DFT results

At the HSE06 hybrid DFT level, Zn at the Ga position (site 3 of 4) in ordered In0.2Ga0.8P0.8As0.2 [#8] (1 of 12 replaced) shows a calculated max. energy gap near EF of 2.036 eV and a calculated ε(lowest unoccupied) − ε(highest occupied) of 0.000 eV. According to rev-vdW-DF2, Pb at the Ir position in Ti3IrO [#63] (1 of 6 replaced) (remark: doubtful: it includes the strain energy of another functional's geometry) has a ΔE_sub of 3.1 eV. According to DFT (PBEsol), neutral antisite Bi on the Cu sublattice in AgCuBiO4 [#74] (28-atom supercell) has an average DOS within approximately ±0.4 eV of the Fermi level of 0.350 states/eV per atom, a spin polarisation near the Fermi level of 9.27 %, a net magnetic moment of the simulation cell (spin only) of 1.657 Bohr magnetons and a largest on-site spin moment of 0.530 Bohr magnetons. At the r2SCAN meta-GGA level, SnSc2Te4 [F222] shows a ρ of 5.458 g/cc, an average nearest-neighbor distance of 2.911 Å and an average distance from Sn to its 6 nearest neighbors of 3.058 Å. At the optB88-vdW level, neutral antisite Nb on the As sublattice in TiNbCAs [#164] (32-atom supercell) shows an average DOS within approximately ±0.4 eV of the Fermi level of 0.390 states/eV per atom. At the r2SCAN meta-GGA level, Sc3Hf2ZrRu3Ir3 [#44] shows a bulk modulus B0 of 192 GPa. According to rVV10, As at the Se position (next to 3 Pt) in HfPtS2Se2 [#156] (1 of 8 replaced) (remark: doubtful) has a ΔE_sub of 0.8 eV. According to SCAN+rVV10, the (101) facet of Ti2Ge [#140] (slab thickness = 7.8 Å) has an average DOS within approximately ±0.2 eV of the Fermi level of 0.854 states/eV per atom. At the r2SCAN meta-GGA level, the (001) facet of orthorhombic yttrium nickelate (slab thickness = 10.3 Å) shows an average DOS within approximately ±0.2 eV of the Fermi level of 0.118 states/eV per atom, a spin polarisation near the Fermi level of 98.95 % and a largest on-site spin moment of 0.996 Bohr magnetons. At the r2SCAN+rVV10 level, Si at the C position (next to 3 Nb and 3 V) in TaNb4VC3 [#156] (1 of 12 replaced) shows a ΔE_sub of 2.9 eV. At the r2SCAN meta-GGA level, La at the Ba position in Ba2SrS3 [#164] (1 of 18 replaced) (remark: doubtful) shows a ΔE_sub of 0.2 eV. At the DFT (PBEsol) level, the (10-11) facet of Li2CeN2 [#164] (slab thickness = 8.0 Å) shows a valence band maximum below the vacuum level of 3.2 eV. At the HSE06 hybrid DFT level, Ca2HfO4 [#55] shows a calculated direct band gap of 5.477 eV. According to r2SCAN+SOC, Hf at the Zr position in Zr2GaN [#194] (1 of 16 replaced) has an average DOS within approximately ±0.4 eV of the Fermi level of 0.344 states/eV per atom. According to MACE-MPA-0 (machine-learned potential), K at the Ba position in BaPtGaSn2 [#107] (1 of 5 replaced) has a ΔE_sub of 1.5 eV. According to HSE06 hybrid DFT, CdHgZn2Te4 [I-4] has a volume of 32 Å³ per atom. According to r2SCAN+rVV10, Ta2Cr [I4/mmm] has an average DOS within approximately ±0.4 eV of the Fermi level of 1.057 states/eV per atom. At the PBEsol+U level, MgV2O6 [C2/m] shows a calculated max. energy gap near EF of 2.834 eV and a calculated ε(lowest unoccupied) − ε(highest occupied) of 2.834 eV. According to DFT (PBEsol), V substituting for Al in B20 PtAl [P213] (1 in 32) has a ΔE_sub of 1.7 eV. At the r2SCAN meta-GGA level, CaPbGeO4 [#43] (remark: doubtful: the cell and its end members may not have kept one structure) shows a ΔH_mix relative to Ca2GeO4 (Fddd) and Pb2GeO4 (Fddd) of -3.356 meV atom⁻¹. At the r2SCAN+SOC level, Cd at the Pt position in Cu3Au-type PtCu3 (1 of 8 replaced) (remark: doubtful: it includes the strain energy of another functional's geometry) shows a ΔE_sub of 0.6 eV. At the DFT-LDA level, Sn at the Ge position (next to 3 Ir) in Mg4IrPdGe2 [#187] (Sn doping level: 12.5%) shows an average DOS within approximately ±0.4 eV of the Fermi level of 0.203 states/eV per atom. At the DFT (PBEsol) level, the (010) facet of orthorhombic copper germanium selenide [#44] (slab thickness = 5.8 Å) shows a specific surface energy of 0.4 J/m^2. At the r2SCAN meta-GGA level, a film with its surfaces parallel to the (0001) planes of NiSe (nickel selenide) (approximately 8 Å thick, with S on the outermost Se sites) shows a work function φ of 5.2 eV.